DFT results

We ran HISS on the oxygen vacancy after addition of 2 F in the near-interface region of Al2O3 (amorphous) on In2O3(001) (bixbyite) (4.7 Å into the bixbyite In2O3 from interface 1) (remark: one site in one model; not checked against measurements) and found that its energy of the passivation reaction (products minus reactants), with the atomic chemical potential set by F2 molecules and EF at the centre of the gap of bixbyite In2O3 is -5.41 eV and its passivation reaction energy (negative if exothermic) from 2 HF, releasing H2 (Fermi level at mid-gap of bixbyite In2O3) is 0.67 eV. We ran r2SCAN on a C dangling bond with three Si neighbors and an added F atom near the polar 4H-SiC/SiO2 interface in model 3 (0.9 Å into the 4H-SiC from interface 2, the C face, (000-1), of 4H-SiC against SiO2) (remark: one site in one model; the site was built around H, so may be tight; a lower structure may be missing; not checked against measurements) and found that its passivation reaction energy Er w.r.t. F2 molecules, with the Fermi energy at the centre of the 4H-SiC band gap (negative values exothermic) is -3.24 eV and its passivation reaction energy (negative if exothermic) from HF, releasing 1/2 H2 (Fermi level at mid-gap of 4H-SiC) is -0.42 eV.